Calculated properties

EAM (force field) predicts that the (001) surface of WMo2 (Fmmm) (13.3 Å film) has a surface energy of 2.1 J/m².
hybrid DFT (HSE06) predicts that Ba2SbI (P3m1) has a calculated widest gap near the Fermi level of 2.121 eV and a calculated gap between filled and empty levels of 2.121 eV.